First-principles data

When ditantalum silicide in I4/mcm ((110) single crystal, transport along [001], fully diffuse surface scattering (p = 0)) is calculated with r2SCAN + a Boltzmann size-effect model (remark: not checked against measurements; its bulk resistivity comes from a calculation that missed its lab check), the thin-film resistivity at 295 K (5 nm thick) is 37.0 μΩ cm, the thin-film resistivity at 295 K (10 nm thick) is 32.6 μΩ cm and the thin-film resistivity at 295 K (20 nm thick) is 30.2 μΩ cm.